Formula; Symmetry; Case; Method; Remark; Result
hexagonal BN; -; complex of a nitrogen-on-boron antisite and a boron-on-nitrogen antisite (N_B–B_N), at the measured lattice, charge -1, spin 1/2, about C1 symmetry, nucleus: B with 3 N at 1.38 to 1.45 Å, 2.49 Å from the atom with the most spin; HSE06; "this charge is never the stable one; in a test radical the isotropic part was over 25% off the all-electron value"; "isotropic component of the boron-11 hyperfine interaction 2.23 MHz; ¹¹B anisotropic hyperfine constant b (A∥ = a + 2b) 2.43 MHz"
beta-Si3N4; P63/m; B on Si's site next to Ti on Si's site, charge 0, spin 1/2, about Cs symmetry, nucleus: B with 4 N at 1.57 to 1.63 Å, part of the defect, 1.63 Å from the atom with the most spin; DD-PBE0 on HSE06 geometries; -; "isotropic component of the boron-11 hyperfine interaction -16.6 MHz; ¹¹B anisotropic hyperfine constant b (A∥ = a + 2b) 2.01 MHz; ¹¹B nuclear quadrupole coupling eQV_zz/h -0.60 MHz; site spin magnetisation (Voronoi-cell integration) -0.011 electrons"